Calculated properties

ReSTe [P-6m2, No. 187]
functional: rVV10
DOS within ~0.2 eV of E_F: 0.884 states/eV per atom
G_Hill: 16.72 GPa
isotropic Young's modulus in the Voigt–Reuss–Hill (VRH) scheme: 44.67 GPa
elastic tensor component C11: 85.58 GPa
elastic tensor component C12: 54.37 GPa
elastic tensor component C13: 24.62 GPa